DFT results

* D024 ZrPt$_{3}$ in P6$_{3}$/mmc: HSE06, intrinsic part, bands filled at 300 K (remark: two meshes differ by 19) HSE06 intrinsic SHC for a spin current polarized along its flow direction 17 ħ/e S/cm